DFT results

amorphous mixed oxide of indium, gallium and zinc in the atomic proportions 1:1:2, Zn atom (bonded to 4 O; 3.91 Å from the defect) at an O vacancy holding one H (charge +1; as H on metal; the missing O was bonded to 1 In, 1 Ga and 2 Zn; nearest metals Zn at 1.6 Å, In at 2.0 Å, Ga at 2.5 Å, Zn at 3.1 Å and Zn at 3.3 Å) / DFT (r2SCAN) (remark: not checked against measurements; a learned potential made the glass; includes a lasting rearrangement of the glass; without the cell's charged background, about 0.2 eV higher per unit of positive charge; with the core hole its sign may differ) / ΔE_B(Zn 1s, initial state) with respect to the pristine-film Zn average: 0.13 eV / initial-state zinc 1s core-electron binding energy minus that of the same atom without the defect: 0.46 eV
peroxide O-O bond arising from self-trapping of holes (net charge +2) in amorphous In-Ga-Zn-O with [In]:[Ga]:[Zn] = 2:1:2, on atoms within a few Å of an O site at the top of the valence band, originally bonded to Zn at 1.85 Å, Zn at 1.90 Å, In at 2.11 Å, Fermi level at the conduction band minimum, against the perfect film / DFT (r2SCAN) (remark: a learned potential made the glass; not checked against measurements, and a related check on crystals missed; one site in one model) / formation energy in charge state +2: 2.11 eV